Computed values

When InSbSe in Pm, No. 6 is calculated with r²SCAN and r²SCAN+rVV10, the low-frequency dielectric constant is 9.8.
We ran r²SCAN on NaCdVO4 in Cmcm, No. 63 and found that its low-frequency dielectric constant is 14.1.
We ran PBEsol+U on Y2V2O7 in Fd-3m and found that its low-frequency dielectric constant is 80.6.
When MgAl2TiO6 in R3, No. 146 is calculated with r²SCAN, the low-frequency dielectric constant is 14.2.